CdSiO$_{3}$ (R32) by PBE => m$_{e}$* 0.25 m_0
MgZnCl$_{4}$ (C2/m) by LDA => m$_{e}$* 0.43 m_0
GeAsSe (Pnna), sheet, 2 layers by r²SCAN+D3(BJ) => m$_{e}$* 0.70 m_0
Bi$_{3}$SbI$_{12}$ (R3) by AM05 => m$_{e}$* 0.61 m_0
Rb$_{2}$Au$_{2}$IBr$_{5}$ (P1) by PBEsol => m$_{e}$* 0.14 m_0
AuBr (P42/ncm), sheet, 3 layers by LDA => m$_{e}$* 0.74 m_0
Sn2GeSiO8 (Pmmm) by r2SCAN => m$_{e}$* 0.24 m_0
half-Heusler HfPtGe by AM05 => m$_{e}$* 1.00 m_0
β-GaS, two-dimensional (2D) nanosheet, 1 monolayer by r²SCAN+D3(BJ) => m$_{e}$* 0.56 m_0
Al$_{5}$InGa$_{2}$P$_{6}$As$_{2}$ (P1) by r²SCAN+rVV10 (remark: doubtful) => m$_{e}$* 0.33 m_0
CsK$_{3}$Cl$_{4}$ (Im$\bar{3}$m) by r2SCAN => m$_{e}$* 0.42 m_0
Cd$_{3}$HgSTe$_{3}$ (R3m) by r2SCAN => m$_{e}$* 0.08 m_0
skippenite (Bi$_{2}$Se$_{2}$Te) (R$\bar{3}$m), two-dimensional (2D) nanosheet, 3 monolayers by r²SCAN+rVV10 => m$_{e}$* 0.11 m_0
3R-MoSe$_{2}$ by rev-vdW-DF2 => m$_{e}$* 0.57 m_0; vs observed: MoSe2 (P63/mmc): electron mass 0.8 m_e (monolayer)
In4TeSeS2 (Pm), sheet, 2 layers by LDA => m$_{e}$* 0.17 m_0
Bi$_{2}$Te$_{2}$S (R$\bar{3}$m), two-dimensional (2D) nanosheet, 1 monolayer by PBEsol+D3(BJ) => m$_{e}$* 0.09 m_0